1. PbAlLa (I4_1md, tetragonal): LDA heat of formation -0.38 eV per atom
2. Zn4CdSTe4 (I-4, tetragonal): PBEsol+D3(BJ) (remark: doubtful: it includes the strain energy of another functional's geometry) heat of formation -0.38 eV per atom
3. Zn3Cd2S2Te3 (R3m, rhombohedral), +2.4% (0001) biaxial strain, out-of-plane dimension fixed: r2SCAN E(ε) − E(0) 11.08 meV per atom, average in-plane stress (tensile positive) 2.563 GPa
4. Cr2PbI6 (C2/m, monoclinic): HSE06 calculated bandgap 1.52 eV
5. AlSc2N3 (Immm, orthorhombic), +3.6% [010] uniaxial strain, lateral dimensions fixed: r2SCAN E(ε) − E(0) 13.19 meV per atom, uniaxial stress (+ tensile, − compressive) 10.81 GPa
6. HfS3 (P21/m), +4.5% uniaxial strain along [010], other dimensions held: HSE06+D3 ⟨dNN⟩ 2.326 Å, distance from hafnium to the closest atom in its first coordination shell 2.600 Å, longest Hf–X distance (X = first-shell neighbor) 2.703 Å
7. Hf2ZrTiO8 (Cmm2), -2.4% biaxial strain in the (001) plane: HSEsol calculated bandgap 4.46 eV
8. PbSr2Ge3Sb3As (Cm, monoclinic): HLE16 (remark: doubtful: the gap is so narrow that the bands may be inverted) mh* (harmonic average over directions) 0.631 mₑ
9. Pb3SeTe2 (P-3m1, trigonal): PET-OMAD-S (machine-learned potential) (remark: without LO-TO splitting) maximum zone-center phonon frequency (no LO-TO splitting) 116 cm-1
10. CuZnIn (F-43m): HSE06 heat of formation 0.01 eV per atom
11. WNb3 (Pm-3n, cubic): PBEsol+DMFT maximum long-time d-shell magnetic moment in the paramagnetic phase 0.120 Bohr magnetons, max. instantaneous d moment 1.729 Bohr magnetons, quasiparticle mass enhancement 1.075
12. Y2SiGe (Amm2, orthorhombic): WC (remark: doubtful: it includes the strain energy of another functional's geometry) energy relative to the composition-weighted average of YSi and YGe in their Cmcm forms 7.907 meV per atom
13. BeCsBr3 (Cmc2_1, orthorhombic): r2SCAN mean atomic volume 33.8 A^3/atom
14. Ga2KCsS4 (I422, tetragonal): HSE06+BSE index of refraction at 589 nm (excitons included) 2.336
15. Zn2Cd3S4Se (R3m, rhombohedral), under uniaxial strain of -1.5% in the [11-20] direction: Stillinger-Weber (force field) (remark: without LO-TO splitting) maximum zone-center phonon frequency (no LO-TO splitting) 446 cm-1
16. GaAgY (P6_3/mmc, hexagonal): r2SCAN mean atomic volume 21.1 A^3/atom